First-principles data

According to r2SCAN+rVV10//rev-vdW-DF2, cyclo[CH2CH2CH2CH2CH2]* on Ru(10-11) (remark: the same calculation in rev-vdW-DF2 missed its lab check on binding energies) has a harmonic free energy of adsorption at 10 Pa and 200 °C of 0.31 eV, a harmonic free energy of adsorption at 10 Pa and 300 °C of 0.55 eV and a harmonic free energy of adsorption at 10 Pa and 400 °C of 0.78 eV.
According to rev-vdW-DF2, Al(C2H5)Br2 adsorbed on Al-terminated γ-TiAl(110) (remark: this method missed its lab check on binding energies) has a harmonic free energy of adsorption at 10 Pa and 200 °C of -0.49 eV, a harmonic free energy of adsorption at 10 Pa and 300 °C of -0.21 eV and a harmonic free energy of adsorption at 10 Pa and 400 °C of 0.06 eV.
At the rev-vdW-DF2 level, CH3C(CH3)C(CH3)CH3 adsorbate on Ru/Si-terminated RuSi(110) in the CsCl structure (remark: this method missed its lab check on binding energies) shows a harmonic free energy of adsorption at 10 Pa and 200 °C of 0.70 eV, a harmonic free energy of adsorption at 10 Pa and 300 °C of 1.00 eV and a harmonic free energy of adsorption at 10 Pa and 400 °C of 1.29 eV.
At the optB88-vdW//rev-vdW-DF2 level, CH3NH2 on W(110) (remark: the same calculation in rev-vdW-DF2 missed its lab check on binding energies) shows a harmonic free energy of adsorption at 10 Pa and 200 °C of -0.15 eV, a harmonic free energy of adsorption at 10 Pa and 300 °C of 0.10 eV and a harmonic free energy of adsorption at 10 Pa and 400 °C of 0.34 eV.